F substitution for O at the (101) twin boundary in m-HfO2, q = +1, boundary area per solute 0.82 nm²; HSE06 (remark: not checked against measurements; no finite-size charge correction); impurity segregation energy at the most favourable site with respect to a substitutional lattice site in bulk HfO2 (negative = exothermic) -0.19 eV
initially clean Al(110) with 8.9 O atoms added per nm², recoil ejection of Al from the surface, outward normal kick of 15.51 eV, Al site with 2 Al-Al and 4 Al-O bonds to the surface, 0.49 Å down from the uppermost atom, 0.90 nm² surface cell at 0 K, one trajectory; r²SCAN molecular dynamics; net potential-energy increase ΔE_p after 46.45 fs 9.32 eV; net potential-energy increase ΔE_p after 55.45 fs 9.76 eV; net potential-energy increase ΔE_p after 67.5 fs 10.24 eV; net potential-energy increase ΔE_p after 80.78 fs 10.13 eV; net potential-energy increase ΔE_p after 92.54 fs 10.63 eV